DFT results

Calculations on an isolated slab of 8 cation layers cleaved from bulk α-Al2O3 (corundum, R-3c) along the (01-12) plane (hkl in the 4.8 × 4.8 × 13.0 Å cell setting, 1 H2O/24 Å² adsorbed on each face) with r²SCAN+rVV10 (remark: not checked against measurements) yield a surface stress along the cell's 4.75 Å edge (positive if tensile) of 1.57 N/m, a surface stress perpendicular to the cell's 4.75 Å edge (positive if tensile) of 1.78 N/m and a magnitude of the shear surface stress along the cell's 4.75 Å edge of 0.77 N/m.